Q: What does r2SCAN+rVV10 give for the reaction Ta-O + H2 → Ta-H + H-O of one molecule with one Ta-O bond in a-Ta$_{2}$O$_{5}$ (at one 2.02 Å bond picked as typical, with the attacked Ta bonded to 6 O, and the leaving O to 2 Ta at an angle of 167° to the bond, at the transition state) (remark: a learned potential made the glass; reducing the cations instead may be far more favourable; the attacked bond doesn't fully break; a higher saddle may lie on the way)?
A: The q$_{Bader}$(attacked Ta) is 2.82 e, the Bader charge q(O) of the leaving atom is -1.22 e, the Bader charge of the molecule-derived attacking H is -0.40 e and the Bader effective charge of the H atom that undergoes transfer is 0.64 e.